Calculated properties

Q: What does HSE06 hybrid DFT give for a substitutional vanadium impurity at the molybdenum site in Mo2GaC MAX phase (P6_3/mmc) (1 of 16 replaced)?
A: The substitution energy is -1.10 eV.

Q: What does DFT (PBEsol) give for a substitutional arsenic impurity at the tellurium site (AsTe) (site 3 of 4) in monoclinic Cd3SeTe2 (Cm) (1 of 12 replaced)?
A: The substitution energy is 1.42 eV.

Q: What does SCAN+rVV10 give for Bi substituting for Ge in Ag2CdGeS4 (Pmn21) (1 in 4) (remark: doubtful: it includes the strain energy of another functional's geometry)?
A: The substitution energy is 1.81 eV.

Q: What does SevenNet-0+D3(BJ) (machine-learned potential) give for Ga substituting for In in Ba3In2P4 (C2/c) (1 in 8)?
A: The substitution energy is -0.24 eV.